Computed values

We ran PBEsol on HSE06 geometries on a C_Si-V_Si pair in 4H-SiC (4H polytype, charge -1, spin 3/2, on the hexagonal site of Si and the quasi-cubic site of Si, about Cs symmetry, nucleus: C with 3 Si at 1.83 Å, 3.63 Å from the atom with the most spin) and found that its isotropic ¹³C hyperfine coupling constant is 37.8 MHz, its dipolar part of the ¹³C hyperfine interaction, (A∥ − A_iso)/2 is 13.9 MHz and its spin-up minus spin-down electron count in the atom's Voronoi cell is 0.491 electrons.